Simulation summary

At the PBE0-D3(BJ)//ωB97X-D3(BJ) level, dissociative electron ionisation of an isolated AsFCl molecule into AsCl⁺, atomic fluorine and 2 outgoing electrons (remark: not checked against measurements) shows a thermochemical threshold energy at 0 K of 13.28 eV.
At the PBEsol (partly with r2SCAN force constants) + T-matrix and Boltzmann transport level, interstitial Si in zinc-blende GaAs [F-43m] (charge +2, no free-carrier scattering, 1e20 defects/cm³) (remark: the same calculation in r2SCAN missed its lab check on dopants that give free carriers; the defect's scattering is probably a little low; from a small supercell, whose images affect the defect strongly) shows a lattice thermal conductivity at 300 K (free paths limited by boundaries to 20 nm) of 4.49 W/(m K), a lattice thermal conductivity at 300 K (free paths limited by boundaries to 100 nm) of 8.57 W/(m K) and a lattice thermal conductivity at 300 K (free paths limited by boundaries to 1000 nm) of 16.0 W/(m K).
At the DFT (r2SCAN) level, an O atom (of a hydroxyl; neighbours Zn at 2.06 Å (which has 4 O), Zn at 2.11 Å (4 O), In at 2.25 Å (6 O); H at 1.001 Å; 1.0 Å from the defect) at interstitial H (charge +1; as a hydroxyl; nearest metals Zn at 2.4 Å, Zn at 2.5 Å, In at 2.5 Å, Zn at 2.5 Å and Ga at 2.6 Å) in amorphous In-Ga-Zn oxide (In:Ga:Zn = 5:1:6) (remark: such values missed their lab check; a learned potential made the glass) shows a quadrupole coupling C_Q of ¹⁷O of 4.53 MHz and a field-gradient asymmetry η of 0.66.
According to PBE0-D3(BJ)//ωB97X-D3(BJ), the gas-phase ligand exchange Cu(iPr-amd) + AlH3 → CuH + AlH2(iPr-amd) (iPr-amd: N,N'-diisopropylacetamidinate) (remark: not checked against measurements) has a reaction enthalpy at 298 K of -153.6 kJ/mol.
According to HSE06 ΔSCF, a C atom (bonded to 1 F at 1.42 Å and 3 Si at 1.85 to 1.89 Å; bonded to the added F; 0.8 Å into the 4H-SiC from the interface) at a C dangling bond (backed by three Si) with added F (charge 0; 0.2 Å into the 4H-SiC from the interface) in a stack of SiO2/4H-SiC(11-20) (remark: atoms' shifts narrowly missed their lab check; one small model of the interface) has a core-level C 1s binding-energy shift (relative to the mean line inside the 4H-SiC without the defect) of 1.84 eV.
According to r2SCAN+rVV10, monoclinic (P21/c) HfO2 with Y on 6.25% of the cation sites and compensating vacancies on 1.56% of the O sites (clamped to the polar phase's (001) plane at +3% biaxial strain, in its own lowest orientation, one quasi-random Hf30Y2O63 cell) (remark: not checked against measurements) has a shortest edge of the pseudocubic cell of 5.093 Å, a middle edge of the pseudocubic cell of 5.185 Å and a longest edge of the pseudocubic cell of 5.402 Å.
At the PBE0-D3(BJ)/SMD//B3LYP-D4 with no outer waters level, the aqueous conversion of [Bi(C5H7O2)(H2O)6]²⁺ (square antiprismatic, singlet, ligand bound by 2 carbonyl O) to [Bi(C5H7O2)(H2O)3]²⁺ (square pyramidal, singlet, ligand bound by 2 carbonyl O) (balanced by liquid water; ligand, in any protonation state: acetylacetonate) (remark: not checked against measurements) shows a standard Gibbs energy change at 25 °C of -3.2 kJ/mol.
At the PBE0-D3(BJ)//ωB97X-D3(BJ) (ωB97X-V for some structures) level, an intermediate of the gas-phase ligand exchange WOF4 + Al(CH3)3 → WO(CH3)F3 + Al(CH3)2F (singlet, with both the old and the new bonds) (remark: not checked against measurements) shows an enthalpy at 298 K relative to the separated reactants of -67.7 kJ/mol.
According to TASK on r2SCAN+rVV10 geometries, 2H-MoS2 (space group P63/mmc) with Ta replacing 4.17% of the Mo atoms (7.7×10²⁰ cm⁻³) (layered crystal in bulk form, neutral dopant superlattice, r2SCAN+rVV10 cell parameters of the undoped host, SOC excluded) (remark: not checked against measurements) has a dopant scattering potential for holes (rms matrix element times cell volume, between states 0.66 Å⁻¹ apart and 0.62 eV from the band edge) of 94 eV Å³.
According to r2SCAN with a full core hole, an O atom (neighbours Ga at 1.85 Å (which has 4 O), Zn at 1.96 Å (4 O), Zn at 2.03 Å (4 O), In at 2.35 Å (6 O)) in non-crystalline InGaZnO4 (defect-free, melt-quenched sample 3, broadened by 1 eV, energy scale aligned to the experimental peak of ZnO) (remark: such values missed their lab check; a learned potential made the glass) has an onset of the O K-edge absorption (where the cross-section reaches 0.25 Mb) of 532.38 eV, a centroid of the O K-edge absorption (over 528 to 548 eV) of 538.39 eV, a peak energy of the O K-edge absorption (1st of 3 peaks) of 534.5 eV, a peak energy of the O K-edge absorption (2nd of 3 peaks) of 537.1 eV and a peak energy of the O K-edge absorption (3rd of 3 peaks) of 546.4 eV.
At the ωB97X-D3(BJ) level, the gas-phase ligand exchange NbH3Cp2 + Al(CH3)3 → NbH2(CH3)Cp2 + AlH(CH3)2 shows an activation entropy at 298 K and 1 bar (from separated reactants, singlet path) of -191.4 J/(mol K) and a zero-point contribution to the activation enthalpy (from separated reactants, singlet path) of 6.9 kJ/mol.
According to r2SCAN+rVV10, Dy-doped, O-deficient tetragonal Hf0.5Zr0.5O2 (P42/nmc) with Dy on 6.25% of cation sites and compensating vacancies on 1.56% of O sites (zero pressure, one Hf15Zr15Dy2O63 SQS) has a mean Born effective charge of Dy of 4.01 e, a mean Born effective charge of Hf of 5.28 e, a mean Born effective charge of Zr of 5.40 e and a mean Born effective charge of O of -2.67 e.
At the hybrid DFT (HSE06) level, Cu on Hf's site in HfZrO4 [Pc] (net spin 3 μB at charge 0 and 2 μB at charge -1) (remark: the same atoms are lower as another defect; the spin is unsure) shows a mass-weighted displacement ΔQ between the charge states (0/-1) of 3.25 amu^½ Å and a largest displacement of an atom between the charge states (0/-1) of 0.21 Å.
At the optB88-vdW//rev-vdW-DF2 level, CH3(ads) on CoAl(110) with Al/Co termination (remark: the same calculation in rev-vdW-DF2 missed its lab check) shows an adsorption energy (negative if bound) of -2.18 eV and a formation energy (against CH4(g) and H2(g)) of 0.24 eV.
According to BEEF-vdW on rev-vdW-DF2 geometries, an ordered monolayer of the carboxylic acid C11H5F17O2 (R-COOH → RCOO* + H*, R = 1H,1H,2H,2H-perfluorodecyl, H* on a surface anion) on clean (001) surface of monoclinic WO3 (remark: this kind of calculation missed its lab check; at one density or more, protons moved, so the layer isn't quite the equation's product) has a packing density with the lowest energy per molecule (out of 1.84 and 3.69) of 3.69 molecules/nm².
According to RPBE//rev-vdW-DF2, CH3C(C)NCHCHN* → CH3CC* + NCHCHN* on Al/Ni-terminated NiAl(110) has an activation barrier from the adsorbed reactant of 1.03 eV.
According to transition-state theory on HSE06-D3(BJ)//r2SCAN+rVV10 with a CCSD(T) cluster correction, the reaction O-H* + SiH3Me → O-SiH2Me* + H2 (first ligand exchange) on amorphous SiO2 with 4.1 × 10¹⁴ OH groups/cm² (1.45 nm² supercell) (remark: r2SCAN+rVV10 missed its lab check on barriers; one patch of a glass that a learned potential made) has a log10 of the rate constant of crossing the barrier in s⁻¹ (from the adsorbed state, 300 °C) of -3.9 and a log10 of the rate constant of crossing the barrier in s⁻¹ (from the adsorbed state, 400 °C) of -1.7.
According to rev-vdW-DF2//r2SCAN+rVV10, Cl2 adsorbed on Si(100)-(2×1), with one F on each dimer atom (coverage 0.85 per nm², intact) (remark: not checked against measurements; at best metastable, as a reacted form is lower in r2SCAN+rVV10) has an adsorption energy (negative if bound) of -0.17 eV.
According to HISS, a Se-on-O substitution in monoclinic hafnium oxide [P21/c] (O site with 3 Hf ligands, mean bond length 2.08 Å, net spin moment 1 μB when the charge is +1 and 0 μB when it is 0) (remark: it has rearranged away from the named sites; one charge is never the lowest (negative U); the host also self-traps holes; from an extrapolated curve; such barriers missed their lab check, and real ones can be far lower) has a classical capture barrier from the configuration-coordinate curves (hole capture at charge 0) of 0.70 eV.
At the DFT (LDA) level, Sr-doped, O-deficient tetragonal ZrO2 (P42/nmc) with Sr on 6.25% of cation sites and compensating vacancies on 3.12% of O sites (in-plane lattice fixed to the polar phase's (001) plane at -2% biaxial strain, most stable orientation of this phase, one Zr30Sr2O62 special quasirandom structure) (remark: not checked against measurements) shows a shortest edge of the pseudocubic cell of 4.921 Å, a middle edge of the pseudocubic cell of 5.108 Å and a longest edge of the pseudocubic cell of 5.129 Å.
According to HSE06 ΔSCF on r2SCAN geometries, an In atom (neighbours O at 2.09, 2.12, 2.17, 2.18, 2.19 and 2.26 Å; nearest metal Ga at 2.87 Å; 2.56 Å from the defect) at interstitial H (charge +1; as a hydroxyl; nearest metals In at 2.6 Å, In at 2.6 Å, In at 2.9 Å, In at 3.2 Å and Ga at 3.4 Å) in amorphous ternary oxide containing indium and gallium in a mole ratio of 2 to 1 (remark: not checked against measurements; a learned potential made the glass; without the cell's charged background, about 0.2 eV higher per unit of positive charge) has a core-level In 3d binding-energy shift (relative to its element's mean in the defect-free film) of -0.22 eV.
At the DFT-PBEsol level, migration of the W_Pt–V_Pt pair in face-centered cubic platinum (path: the lowest for long-range travel) (remark: this method missed its lab check) shows a lowest principal value of the saddle's elastic dipole less the ground state's orientation average (positive if it expands the crystal) of 0.1 eV, a middle principal value of the saddle's elastic dipole less the ground state's orientation average (positive if it expands the crystal) of 4.7 eV and a highest principal value of the saddle's elastic dipole less the ground state's orientation average (positive if it expands the crystal) of 14.0 eV.
According to RPBE//rev-vdW-DF2, SiI2* on TiSi2(131) (C54 phase, Si/Ti termination, cell with a < b < c) (remark: the same calculation in rev-vdW-DF2 missed its lab check on binding energies; some starts fell apart, so it may be short-lived) has a harmonic free energy of adsorption at 10 Pa (200 °C) of -0.79 eV, a harmonic free energy of adsorption at 10 Pa (300 °C) of -0.52 eV and a harmonic free energy of adsorption at 10 Pa (400 °C) of -0.25 eV.
According to HSE06 on r2SCAN+rVV10 geometries, a free-standing (10-10) film of 3 cation layers cut from wurtzite (P63mc) AlN (bare) (remark: not checked against measurements; it may have no barrier to the lower form; only metastable; the k-mesh can miss a band edge) has an electron affinity (from the bulk band edge, mean of both faces) of 1.12 eV.
At the harmonic transition-state theory on RPBE//rev-vdW-DF2 level, the elementary step CH3CH2CH3* + * → CH3CH2CH2* + H* on Mo(111) (remark: the reactant is unbound in this method, so this means little) shows a log10 of the forward rate constant in s⁻¹ (200 °C) of 5.3, a log10 of the forward rate constant in s⁻¹ (300 °C) of 6.5 and a log10 of the forward rate constant in s⁻¹ (400 °C) of 7.4.
According to r2SCAN+rVV10//rev-vdW-DF2, Al(CH3O)(CH3)(ads) → Al(CH3O)(ads) + CH3(ads) on Al3Ta(110) with Al termination (remark: this method puts whole depositions too far uphill) has a reaction energy (each species adsorbed separately) of 1.09 eV.
According to r2SCAN+rVV10, the reaction NMe2* → MeN=CH2* + H* (ligand's decomposition on a metal; following HNMe2 → NMe2* + H) on clean Rh(111) (0.99 nm² surface cell) (remark: r2SCAN+rVV10's magnetism here may be an artefact) has a Bader charge of the reacting C atom at the transition state of 0.24 e, a Bader charge of the reacting N atom at the transition state of -0.97 e and a Bader charge of the reacting H atom at the transition state of 0.05 e.
At the r2SCAN-D4//ωB97X-D3(BJ) level, gaseous Rh(PF3) (name: (trifluorophosphine)rhodium) (remark: not checked against measurements) shows a vertical ionization energy of 8.03 eV, an adiabatic ionization energy of 7.77 eV, a vertical electron affinity of 1.19 eV, an adiabatic electron affinity of 1.49 eV and an anion vertical detachment energy of 1.75 eV.
According to LAK, lanthanum nickel carbide [Amm2] (relaxed using the r2SCAN functional, a the shortest axis and c the longest) has a ballistic conductance per area (across the (111) plane) of 0.474 ×10¹⁵ S/m².
At the optB88-vdW//PBE0-D3(BJ) level, the gas-phase reaction Al(CH3CH(CH2)CH3)2F → Al(CH3CH(CH2)CH3)F + CH3CH(CH2)CH3 (remark: not checked against measurements) shows a reaction enthalpy at 298 K of 304.1 kJ/mol.
At the r2SCAN+rVV10 level, the reaction [C2H5S]* + HfCl4 → Cl* + [C2H5S]HfCl3 at a full inhibitor layer of ethanethiol (bound by EtSH → C2H5S* + ½ H2; 6.1 per nm²) on clean Cu(111) (1.48 nm² supercell) (remark: not checked against measurements; the separated products may be too high) shows a reaction energy (from the separated reactants to the separated products) of 0.72 eV.
At the ωB97M-V//ωB97X-D3(BJ) level, the gas-phase EI fragmentation pathway GaH3(NH3) + e⁻ → GaH2(NH3) + H⁺ + 2e⁻ (remark: not checked against measurements) shows a thermochemical threshold energy at 0 K of 17.00 eV.